DFT results

r²SCAN-D4//ωB97X-D3(BJ) run on gaseous Cu(OH)(Me-amd)⁺, triplet, cation of: (N,N'-dimethylacetamidinato)(hydroxo)copper (remark: the singlet is spin-contaminated, so the true gap is probably about twice this; a ground state's spin is unsure) finished: S–T gap E_singlet − E_triplet (without ZPVE) = 0.11 eV